First-principles data

Ba3Ge2S7 (P2_1/c) was studied in an optimally tuned hybrid with spin-orbit coupling, where its calculated energy band gap equals 4.24 eV.
Within r2SCAN+D4, As4Se4 (P21/c) is found to have a calculated energy band gap of 1.42 eV. Experiment gives As4Se4 (amorphous) an optical gap of 1.55 eV (298 K, glass; edge at 15% transmission, 0.178 cm thick (absorption about 8 cm-1), optical transmission).
CuGeAsS (Pca21) was studied in HSE06 hybrid DFT, where its calculated energy band gap equals 1.01 eV.
Within HSE06 hybrid DFT, cubic perovskite barium metasilicate is found to have a calculated energy band gap of 3.26 eV.
AgAsTeO6 (P-31c) was studied in HSE06 hybrid DFT, where its calculated energy band gap equals 2.11 eV.
Within r2SCAN+U, Sr4V4O11 (Pm) is found to have a calculated energy band gap of 0.43 eV.
Cs8Cd7FeIn8F48 (Cm) was studied in HSE06 hybrid DFT, where its calculated energy band gap equals 1.85 eV.
Within r2SCANh, Al4V2O9 (P-3c1) is found to have a calculated energy band gap of 1.83 eV.
Sc3AlO6 (R-3) was studied in r2SCANh, where its calculated energy band gap equals 5.96 eV.
Within G0W0 with spin-orbit coupling, GeSiSe3 (C2/m) is found to have a calculated energy band gap of 1.69 eV.
Within HSE06 hybrid DFT, CaGa4O7 (C2/c) is found to have a calculated energy band gap of 4.48 eV.
K2GeSe3 (P-1) was studied in HSE06 hybrid DFT, where its calculated energy band gap equals 2.66 eV.